[r2SCAN+rVV10] GaMnSr2Te5 (Cmc21, orthorhombic): relative change in magnetic moment per unit volumetric strain, (dM/M)/(dV/V) = 0.33, bulk modulus B = 28.2 GPa
[r2SCAN+rVV10] Sr2IrZn (R3m) (remark: metallic, and in good metals electrons carry most of the heat): r²SCAN Wiedemann-Franz electronic thermal conductivity κ_el at 300 K = 33 W/m·K, Pugh's ratio B/G = 2.54, speed of longitudinal sound waves = 2.78 km/s, speed of sound (transverse waves) = 1.41 km/s, average acoustic velocity = 1.58 km/s, Debye temperature θ_D = 148 K, κ_L,min = 0.31 W/m·K
[DFT-r2SCAN] AuPt6W (P4/mmm, tetragonal): formation energy = -0.17 eV atom⁻¹
[r2SCAN+rVV10] ordered Na0.5Li0.5TlCl4 (I-4, tetragonal): mean atomic volume = 25.1 A^3/atom
[DFT-r2SCAN] PtPd2RhGe2 (Pmc21, orthorhombic): bare intraband plasma frequency ħω_p = 3.10 eV, smallest principal value of unscreened ħω_p = 2.16 eV, energy of the lowest-lying plasmon = 17.73 eV, solar-weighted absorptance of an optically thick sample = 44 %, daylight transmission at 10 nm thickness = 24 %, bandwidth of hyperbolic dispersion = 0.00 eV
[DFT-r2SCAN] SnGa3Ag4Ca2 (P-4m2, tetragonal): plasma energy ħω_p = 5.42 eV, r.m.s. Fermi speed = 7.50 ×10⁵ m/s, product of resistivity and mean free path = 13.2 ×10⁻¹⁶ Ω m², ħω_p,min = 2.86 eV, largest intraband plasma frequency = 6.32 eV, product of resistivity and electron mean free path along the most favourable axis = 9.86 ×10⁻¹⁶ Ω m²
[r2SCAN+rVV10] FeNb2S4 (P-3m1): electronic DOS at the Fermi energy = 0.32 per eV per atom
[DFT-r2SCAN] Al2RhRu (P4/mmm, tetragonal): average interband contribution to Im(ε) in the 800–2500 nm range = 13
[DFT-r2SCAN] CsCoIO6 (P312): m_h (∥ ab) = 12 m0
[r2SCAN+rVV10] K2GeBr2Cl2 (I4/mmm, tetragonal): CBM effective mass = 0.31 m0
[DFT-r2SCAN] InPt9Ni2 (P4/mmm, tetragonal): Ni-site μ_spin magnitude (incl. SOC) = 1.01 μB
[r2SCAN+U] V3MgO6 (P1, triclinic): CBM effective mass = 4.70 m0
[r2SCAN+rVV10] FrH2 (C2/m, monoclinic): average partial charge on francium by Bader partitioning = 0.77 e, average partial charge on hydrogen by Bader partitioning = -0.39 e
[r2SCAN+U] scheelite-type CrTbO4: modulus of rigidity = 62.8 GPa, Young's modulus = 167 GPa, Poisson ratio (ν) = 0.33, crystallographic density D_x = 6.43 g/cc, bulk modulus B = 159 GPa, A_U = 0.57
[DFT-r2SCAN] ordered PdSn0.5Ge0.5 (Pmn21, orthorhombic): average volume of palladium atoms by Bader partitioning = 18.1 Å3, average volume of tin atoms by Bader partitioning = 19.1 Å3, average volume of germanium atoms by Bader partitioning = 15.8 Å3
[DFT-r2SCAN] Ta2CuAu (P4mm): Ta 5d PDOS per atom integrated over occupied states = 4.1, occupied Ta 5d band centre relative to E_F = -2.23 eV, Cu 3d PDOS per atom integrated over occupied states = 9.7, occupied Cu 3d band centre relative to E_F = -3.18 eV, Au 5d PDOS per atom integrated over occupied states = 9.6, occupied Au 5d band centre relative to E_F = -5.33 eV
[r2SCAN+rVV10] Ta3SCl7 (Cm, monoclinic): in-plane electron effective mass = 3.9 m0, density-of-states mass of conduction electrons = 3.5 m0, N_c at 300 K = 1.7e+20 per cm³, gap to the next-higher conduction band = 0.96 eV, m_h* = 8.1 m0, intralayer hole effective mass = 6.5 m0
[DFT-HSE06] LuHCl (R-3m): calculated band-gap energy = 0.00 eV
[DFT-r2SCAN] ordered LiTa0.5Nb0.5S2 (P-6m2, hexagonal): m_h (∥ ab) = 0.57 m0, hole effective mass along c = 0.67 m0
[DFT-r2SCAN] Sc6Te2Se (C2/m, monoclinic): single-crystal elastic constant C46 = -7.7 GPa
[DFT-r2SCAN] PtLa3 (Pnma, orthorhombic): single-crystal elastic constant C44 = 6.7 GPa, single-crystal elastic constant C55 = 19.4 GPa, single-crystal elastic constant C66 = 18.7 GPa
[DFT-r2SCAN] Ca2AmNbO6 (Pc): effective mass of holes at 10° to the a-axis = 12 m0, valence-band hole effective mass at an angle of 10° to the reciprocal axis c* = 20 m0, effective mass of holes in the b direction = 21 m0
[DFT-r2SCAN] Pd4Mn3Ge (I4/mmm, tetragonal): Ge magnetic moment = -0.05 μB
[r2SCAN shifted to the HSE06 gap] RbVO9S2 (P212121, orthorhombic): direct absorption edge (α = 1 μm⁻¹) = 3.22 eV, calculated optical absorption onset relative to E_g = 0.01 eV, direct absorption edge (α = 10 μm⁻¹) = 3.62 eV, α_direct at λ = 589 nm = 0.00 per μm, maximum theoretical PV efficiency for a 0.5-micrometer-thick absorber (direct absorption only) = 2.6 %
[DFT-r2SCAN] WNb5Ta6 (Immm, orthorhombic): average volume of tantalum atoms by Bader partitioning = 18.0 Å3, average volume of niobium atoms by Bader partitioning = 17.0 Å3, average volume of tungsten atoms by Bader partitioning = 20.7 Å3
[r2SCAN+U] CsFeCl3·2H2O (Pcca): max. atomic-sphere spin moment m_s = 3.49 μB, total energy of the lowest non-AM ordering minus that of the lowest AM ordering = -0.1 meV per magnetic atom
[r2SCAN+U+rVV10] MnPbTl2Cl8 (P2/m, monoclinic): formation energy = -1.13 eV atom⁻¹
[DFT-HSE06] BiRaO3 (C2/m, monoclinic): calculated band-gap energy = 0.46 eV
[DFT-HSE06] HfNbO4 (I41md): maximum absolute local magnetic moment on Nb (atomic-sphere integration) = 0.47 μB
[r2SCAN+rVV10] Zr3Se4 (P63/m, hexagonal): ρλ along the worst axis = 72.6 ×10⁻¹⁶ Ω m²
[DFT-r2SCAN] Al3MnTa2 (R-3m, rhombohedral): N_5d(E_F) of Ta in states/(eV·Ta atom) = 0.70, N_3d(E_F) of Mn in states/(eV·Mn atom) = 0.92, N_3p(E_F) of Al in states/(eV·Al atom) = 0.13
[r2SCAN+rVV10] C4H4CuO6 (P21212): Cu magnetic moment = 0.70 μB